{"formula": "W2ReSSe5", "sg": "Cm", "case": "+3% biaxial strain in the (001) plane, other dimensions held", "xc": "rev-vdW-DF2", "mean density of states in a window of roughly ±0.2 eV centred on EF [states/eV per atom]": 0.534, "strain-induced change in total energy [meV per atom]": 18.97, "average in-plane normal stress (+ tensile, − compressive) [GPa]": 4.730}
{"formula": "ZnInGeAs3", "sg": "Cm", "case": "+3% biaxial strain in the (001) plane", "xc": "v2-sregTM", "mean density of states in a window of roughly ±0.2 eV centred on EF [states/eV per atom]": 0.034}
{"formula": "In3Cs3As2", "sg": "R-3m", "xc": "LDA (VWN)", "mean density of states in a window of roughly ±0.2 eV centred on EF [states/eV per atom]": 1.186}
{"formula": "In5ReLa", "sg": "P4/mmm", "xc": "r2SCAN meta-GGA", "mean density of states in a window of roughly ±0.2 eV centred on EF [states/eV per atom]": 0.486}
{"formula": "WHf3", "sg": "Immm", "case": "lattice fixed to that of Ta3W", "xc": "MN15-L", "mean density of states in a window of roughly ±0.2 eV centred on EF [states/eV per atom]": 1.005, "average Fermi velocity [10⁵ m/s]": 4.226}
{"formula": "ordered Hf0.5Zr0.5Ag2", "sg": "Immm", "xc": "r2SCAN meta-GGA", "mean density of states in a window of roughly ±0.2 eV centred on EF [states/eV per atom]": 0.625}
{"formula": "Nb4Ta2Ti", "sg": "C2/m", "xc": "AM05", "mean density of states in a window of roughly ±0.2 eV centred on EF [states/eV per atom]": 1.444}
{"formula": "AlIrZr", "sg": "P-62m", "xc": "HSEsol", "mean density of states in a window of roughly ±0.2 eV centred on EF [states/eV per atom]": 0.428}
{"formula": "Ag8Ta", "sg": "I4/mmm", "xc": "AM05", "mean density of states in a window of roughly ±0.2 eV centred on EF [states/eV per atom]": 0.608}
{"formula": "AlPd", "sg": "Cmcm", "case": "lattice fixed to that of AuAl", "xc": "DFT (PBEsol)", "mean density of states in a window of roughly ±0.2 eV centred on EF [states/eV per atom]": 0.425, "average Fermi velocity [10⁵ m/s]": 7.818}
{"formula": "CuTaB", "sg": "Cmcm", "case": "under an applied pressure of 8 GPa", "xc": "HSE12s", "mean density of states in a window of roughly ±0.2 eV centred on EF [states/eV per atom]": 0.295}
{"formula": "SnCu6", "sg": "R-3m", "xc": "DFT (PBEsol)", "mean density of states in a window of roughly ±0.2 eV centred on EF [states/eV per atom]": 0.295}
{"formula": "Cu3Ag5", "sg": "I4mm", "case": "-1% uniaxial strain parallel to [100]", "xc": "r²SCAN+SOC", "mean density of states in a window of roughly ±0.2 eV centred on EF [states/eV per atom]": 0.249}
{"formula": "Au5Ni4", "sg": "I4/mmm", "xc": "WC", "mean density of states in a window of roughly ±0.2 eV centred on EF [states/eV per atom]": 1.271, "maximum local spin moment [Bohr magnetons]": 0.339}
{"formula": "TiSi", "sg": "Cmmm", "xc": "GW (G0W0@PBE)", "mean density of states in a window of roughly ±0.2 eV centred on EF [states/eV per atom]": 0.531, "average Fermi velocity [10⁵ m/s]": 4.638}
{"formula": "AgNiRhCo", "sg": "Cmm2", "case": "lattice fixed to that of RuRhNiAg", "xc": "HSE12s", "mean density of states in a window of roughly ±0.2 eV centred on EF [states/eV per atom]": 0.363, "degree of spin polarisation around EF [%]": -36.99, "maximum local spin moment [Bohr magnetons]": 2.084}
{"formula": "Al3Rh2Ru", "sg": "P-3m1", "xc": "HISS", "mean density of states in a window of roughly ±0.2 eV centred on EF [states/eV per atom]": 0.150}
{"formula": "Sn3NiCo2La3", "sg": "P-62m", "xc": "DFT-LDA", "mean density of states in a window of roughly ±0.2 eV centred on EF [states/eV per atom]": 0.653}
{"formula": "Mg4SrGe3", "sg": "P4/mmm", "xc": "MS-PBEl", "mean density of states in a window of roughly ±0.2 eV centred on EF [states/eV per atom]": 0.151}
{"formula": "Ti4Mo3", "sg": "Cm", "xc": "DFT-LDA", "mean density of states in a window of roughly ±0.2 eV centred on EF [states/eV per atom]": 1.187}
{"formula": "PbMgBa6O2", "sg": "Fm-3m", "xc": "DFT (PBEsol)", "mean density of states in a window of roughly ±0.2 eV centred on EF [states/eV per atom]": 0.973}
{"formula": "Cu3ScP2", "sg": "P-3m1", "case": "lattice fixed to that of YCu3P2", "xc": "rev-vdW-DF2", "mean density of states in a window of roughly ±0.2 eV centred on EF [states/eV per atom]": 0.104}
{"formula": "HgTe", "sg": "P63/mmc", "case": "under an applied pressure of 0.5 GPa", "xc": "vdW-DF2", "mean density of states in a window of roughly ±0.2 eV centred on EF [states/eV per atom]": 0.698}
{"formula": "Au4Cu3Li", "sg": "I4/mmm", "xc": "HSE06 hybrid DFT", "mean density of states in a window of roughly ±0.2 eV centred on EF [states/eV per atom]": 0.196}